Simulation summary

| Compound | Space group | Case | Functional | Remark | Result |
|---|---|---|---|---|---|
| amorphous Ga-Zn oxide (Ga:Zn = 1:5) | - | Zn atom (with a share of the trapped electrons; neighbours O at 1.92 and 2.07 Å; nearest metal Zn at 2.42 Å; 2.49 Å from the defect) at interstitial H (charge -1; as a hydroxyl; nearest metals Zn at 2.5 Å, Zn at 2.5 Å, Zn at 2.6 Å, Zn at 2.6 Å and Zn at 2.9 Å) | r²SCAN | such values missed their lab check; a learned potential made the glass; it may ionize in a larger cell; metals trap two of the electrons, and in HSE06 such forms are almost never as stable as charge +1; includes a lasting rearrangement of the glass | ⁶⁷Zn quadrupole coupling constant (C_Q) 36.9 MHz; electric field gradient asymmetry parameter 0.61 |
| ordered ZnSe₀.₂₅S₀.₇₅ | P-43m | Ta_{Zn} defect, an ordered alloy, with the pure elements as reservoirs | rev-vdW-DF2 with HSE06 band edges | not checked against measurements | formation energy (EF = Eg/2) 2.48 eV; most stable charge state with the Fermi level at midgap 1 e |
| amorphous indium gallium zinc oxide with an atomic ratio of In:Ga:Zn = 5:1:3 | - | Zn atom (bonded to 3 O and 1 H; to 4 O without the defect; 1.72 Å from the defect) at an O vacancy holding one H (charge -1; as H on metal; the missing O was bonded to 2 In and 2 Zn; nearest metals In at 1.7 Å, In at 2.0 Å, Zn at 2.3 Å, Zn at 2.9 Å and Ga at 3.6 Å) | r²SCAN | not checked against measurements; a learned potential made the glass; it may ionize in a larger cell; metals trap two of the electrons, and in HSE06 such forms are almost never as stable as charge +1; without the cell's charged background, about 0.2 eV higher per unit of positive charge; with the core hole its sign may differ | initial-state Zn 1s core-level binding energy shift relative to the Zn average in the defect-free film 0.40 eV; Zn 1s binding energy shift without final-state effects, relative to the same atom in the absence of the defect 0.06 eV |
| a-SiO₂ surface at a coverage of 4.1 OH/nm² | - | band of the wag of CH2 bonded to C and Si (one mode per cell) at the reacting site after the step O-H* + O-Si(nPr)Cl2* → (O)2Si(nPr)Cl* + HCl (earlier: Si(nPr)Cl3 binds at O-H and loses Cl as HCl), 1.5 nm² cell | r2SCAN+rVV10 | one small patch, and a learned potential made the glass; the product may have lower forms | relative weight of the specified vibration in the band 72 % |
| surface formed by adsorbing HBr on bare GaN(10-10) at an areal density of 9.1 nm⁻² | - | removal of one surface atom as NH3(g), 0.99 nm² cell | r2SCAN+rVV10 | not checked against measurements; a rebuilt layer, which a real surface needn't reach; an upper bound | energy cost of removal at the easiest site found, with any ligands abstracted from the surface 0.51 eV |
| gallium phosphide | - | O_{P}–Cd_{Ga}, charge 0, atom: O with 3 Ga at 2.06 Å and 1 Cd at 2.59 Å, part of the defect | r2SCAN ΔSCF | such values missed their lab check; one k-point can split like atoms by about 0.3 eV | O 1s core-level shift with respect to O_P in the +1 charge state -0.12 eV; initial-state contribution to the O 1s core-level shift relative to substitutional O on the P site in charge state +1 -0.04 eV; final-state relaxation contribution to the O 1s BE shift (reference: O on the P sublattice at charge +1) -0.08 eV |
| CHCNH₂ adsorbed on CoSi₂(110) exposing both Co and Si atoms | - | - | detailed balance with unit sticking on r2SCAN+rVV10//rev-vdW-DF2 | the same calculation in rev-vdW-DF2 missed its lab check on binding energies | log10(k_des/s⁻¹) at 200 °C -15.6; log10(k_des/s⁻¹) at 300 °C -9.7; log10(k_des/s⁻¹) at 400 °C -5.5 |
| W/o-Hf₀.₅Zr₀.₅O₂/W stack in short circuit ((001)-oriented Pca2_1 film, (110)-oriented metal) | - | 8 cation planes thick, ordered alloy, bcc W strained to fit the film, abrupt single-domain model, polarization counted from cubic fluorite, with Ru in place of the metal of the electrode's first plane at its top interface, polarized toward the top interface, planes counted from the interface that the polarization points away from | r2SCAN+rVV10 | not checked against measurements; an electrode reconstructed | mean cation Bader charge q_Bader in cation plane 1 2.46 e; mean cation Bader charge q_Bader in cation plane 2 2.67 e; mean cation Bader charge q_Bader in cation plane 3 2.67 e; mean cation Bader charge q_Bader in cation plane 4 2.67 e; mean cation Bader charge q_Bader in cation plane 5 2.67 e; mean cation Bader charge q_Bader in cation plane 6 2.67 e |
| monoclinic hafnium oxide | P2₁/c | La_{Hf}–In_{Hf}, charge -1, spin 1/2, about C1 symmetry, nucleus: Hf with 7 O at 2.05 to 2.21 Å, 2.18 Å from the atom with the most spin | HSE06 | this charge is never the stable one; the isotropic part lacks core polarization | A_iso(¹⁷⁷Hf) -8.99 MHz; ¹⁷⁷Hf dipolar HFC A_dip (A∥ = A_iso + 2A_dip) -0.45 MHz |
| HfO₂, tetragonal, S.G. P42/nmc, C on 1.56% of anion sites, compensating O vacancies on 1.56% of O sites | - | stress-free, Hf32CO62 cell | r²SCAN | the same calculation in r2SCAN+rVV10 missed its lab check; the tetragonal cell is distorted, and is tetragonal only on average; the cell is held, and may deform if free; functionals disagree widely | orientationally averaged static dielectric constant, clamped cell 33.4; smallest principal static relative permittivity, strain-clamped 19.8; ε2^S (static, ε1^S ≤ ε2^S ≤ ε3^S, principal values) 33.7; largest eigenvalue of the static dielectric tensor at fixed strain 46.7 |
| amorphous Ga-Zn oxide (Ga:Zn = 1:2) | - | O atom (bonded to 1 Ga and 3 Zn; 3.02 Å from the defect) at interstitial H (charge +1; as a hydroxyl; nearest metals Zn at 2.4 Å, Ga at 2.4 Å, Zn at 2.5 Å, Zn at 2.7 Å and Ga at 2.9 Å) | r²SCAN | not checked against measurements; a learned potential made the glass; without the cell's charged background, about 0.2 eV higher per unit of positive charge; with the core hole its sign may differ | initial-state O 1s core-level binding energy shift relative to the O average in the defect-free film 0.16 eV; O 1s binding energy shift without final-state effects, relative to the same atom in the absence of the defect -0.13 eV |
| Bi1 Sb1 Te3 | P2/m | La_{Sb} defect, an ordered alloy | HSE06 | - | nearest-neighbour La–Te distance, charge state 0 3.20 angstrom; off-center distance of the La dopant, charge state 0 0.04 angstrom |
| amorphous Ga-Zn-O with Ga:Zn = 1:1 | - | Ga atom (bonded to 4 O; 3.82 Å from the defect) at an O vacancy holding one H (charge +1; as H on metal; the missing O was bonded to 2 Ga and 1 Zn; nearest metals Ga at 1.8 Å, Zn at 2.1 Å, Ga at 2.8 Å, Zn at 2.9 Å and Ga at 3.2 Å) | r²SCAN | such values missed their lab check; a learned potential made the glass | ⁷¹Ga C_Q -13.1 MHz; electric field gradient asymmetry parameter 0.80 |
| substrate-free SnO₂ film (tetragonal rutile, P42/mnm) with (110) orientation and 6 layers of cations | - | 2×1 cell, bare, doped with 2 In for Sn and 1 O vacancy per 43 Å² cell, dopants in the outermost cation layer | PBEsol on r2SCAN+rVV10 geometries | not checked against measurements | solution energy (taking up bixbyite In2O3 and giving off rutile SnO2) 0.076 eV per In; dopant-induced shift in the vacuum-level step ΔE_vac (dopant side minus far side) -0.73 eV |
| bare W(110) surface | - | surface W atom (bonded to 10 W, and to 2 C and Co of the adsorbate; 0.1 Å below the adsorbate-free surface's top heavy atom; one of 2 alike) beside the adsorbed product of the step CCTBA → CO* + C11H10Co2O5* (CCTBA dissociates at its Co-C bond), coverage 0.88 per nm² | r2SCAN ΔSCF on r2SCAN+rVV10 geometries | its lab check passed, but had no case like this; the product may have lower forms | W 4f7/2 BE (vs. EF, one-point calibration to experiment) 31.26 eV; W 4f7/2 core-level shift with respect to the substrate line -0.13 eV; W 4f7/2 core-level shift excluding final-state screening, relative to the same line of the substrate -0.12 eV; relaxation contribution to the W 4f7/2 chemical shift with respect to the substrate peak -0.01 eV |
| aluminum nitride | - | Hf_{Al}–B_{Al}, charge 0, spin 1/2, about C1 symmetry, nucleus: Hf with 5 N at 2.06 to 2.82 Å, part of the defect and with the most spin | DD-PBE0 on HSE06 geometries | hardly checked against measurements for such a metal; the orbital term is left out, and may be large; the isotropic part lacks core polarization | A_iso(¹⁷⁷Hf) 58.8 MHz; ¹⁷⁷Hf dipolar HFC A_dip (A∥ = A_iso + 2A_dip) 11.6 MHz |
| gas-phase dissociative ionization e⁻ + TiEt4 → TiEt3⁺ (rearranged) + C2H5 + 2 e⁻ | - | - | B2GP-PLYP-D3(BJ)//ωB97X-D3(BJ) | not checked against measurements | 0 K thermochemical threshold energy 7.96 eV |
| penetration of atomic fluorine into the silicon-terminated (011) surface of PtSi | - | axes b < a < c, the most weakly bound atom of an adsorbed layer of 10.1 F atoms/nm² (8 per cell), with the others left on the surface, from its most stable site on the surface to that up to 2.37 Å deep | BEEF-vdW + harmonic transition-state theory on rescaled rev-vdW-DF2 geometries and vibrations | not checked against measurements; the layer reconstructs the surface, and other reconstructions may be lower; metastable, as a structure with a displaced host atom lies lower; the saddle leads to a state with a displaced host atom; the saddle leads to a state with another adatom moved | base-10 logarithm of the rate constant in s⁻¹ at 200 °C -19.5; base-10 logarithm of the rate constant in s⁻¹ at 300 °C -13.8; base-10 logarithm of the rate constant in s⁻¹ at 400 °C -9.8 |
| substitutional Zr on the Al site at the Σ3 (111)[1-10] symmetric tilt grain boundary of CsCl-type RhAl | - | one solute atom per 0.61 nm² | RPBE | not checked against measurements; the fracture surfaces are metastable | Rice-Wang change in cleavage work per impurity atom (negative when embrittling), impurity at its minimum-energy site on either cleaved surface -0.60 eV |
| aluminum arsenide | F-43m | Al primary knock-on atom (PKA), bonded to 4 As, 144-atom cell at 0 K, kicked along [1 1 0.17], 28° from pointing at a bonded neighbour, on a line that passes 0.5 Å from the Al atom 4.0 Å ahead, one trajectory after a recoil of 17.2 eV | RPBE on r2SCAN geometries | not checked against measurements | trajectory's peak potential energy above that of the defect-free crystal 11.91 eV |
| rhodium silicide | Pnma | V_{Rh} migration, self-diffusion, axes b < a < c, rich limits set by the pure elements or spontaneous vacancies, ignoring other compounds | RPBE on r2SCAN geometries | the same calculation in r2SCAN missed its lab check; diffusion in real samples may be far faster | Ea for diffusion, equilibrium cv, Rh-rich 5.24 eV; Ea for diffusion, equilibrium cv, Si-rich 3.66 eV |
| Si on Hf's site near the interface of monoclinic HfO2(001) on amorphous SiO2 | - | 1.3 Å into the monoclinic HfO2 from interface 1, at a site bonded to 7 O | HISS | one site in one model; shallow levels aren't counted | stable charge q for EF at the VBM of monoclinic HfO₂ 2 e; defect charge state favoured when the Fermi level sits at the conduction-band minimum of m-HfO₂ -2 e |
| Co atom inserted into amorphous Ta₂O₅ | - | mean over cells' lowest sites | r2SCAN+rVV10 on r2SCAN geometries | not checked against measurements; a learned potential made the glass | ε(+2/+3) − Ev 0.92 eV; ε(+1/+2) − Ev 2.87 eV |
| non-crystalline ZrF₄ | - | reaction Zr(CO)* + 4 F* → Zr vacancy + ZrF4(CO)(g) at a top Zr atom (originally bonded to 6 F), 1.39 nm² cell | rev-vdW-DF2//r2SCAN+rVV10 | not checked against measurements; one site of one small amorphous model | energy change on desorption of the etch product 2.37 eV |